Task: estimate the r2SCAN result for R8 Ge(10-10) (H-passivated thin film, t = 6.5 Å).
Answer: conduction band minimum below the vacuum level 3.94 eV

Task: estimate the rVV10 result for a C<sub>P</sub> center (next to 1 Al, 2 B and 1 P) in AlBP<sub>2</sub> (C2/m) (site fraction 1/24).
Answer: density of electronic states g(E) within roughly 0.4 eV on either side of the Fermi level 0.075 states/eV per atom

Q: What does r2SCAN give for a neutral Hf<sub>i</sub> center in FeB-type HfSi (Pnma) (supercell of 32 atoms)?
A: The density of electronic states g(E) within roughly 0.4 eV on either side of the Fermi level is 0.362 states/eV per atom.

Q: What does LDA give for the (100) surface of CoGa3 (P42/mnm) (15.7 Å film)?
A: The E<sub>vac</sub> − E<sub>F</sub> is 4.67 eV.

Q: What does HSE06 give for KGaF<sub>4</sub>(1 0 0) (I-4m2) (7.4-Å-thick slab) (remark: doubtful: the result may owe much to the strain of another method's geometry)?
A: The calculated band gap E<sub>g</sub> is 7.35 eV.

Q: What does PBE+D3(BJ) give for the (11-20) surface of Al4P3As (R3m) (7.9 Å film)?
A: The calculated band gap E<sub>g</sub> is 1.33 eV.

Q: What does r²SCAN+rVV10 give for Hg3Zn2CdS3Se3 (P31m)?
A: The calculated E<sub>g</sub> (direct) is 0.492 eV.

Q: What does PBEsol give for a neutral V<sub>P</sub> center in CsMn<sub>2</sub>P<sub>2</sub> (I4/mmm) (pure-element reservoirs, 25-atom supercell)?
A: The formation enthalpy is 3.61 eV.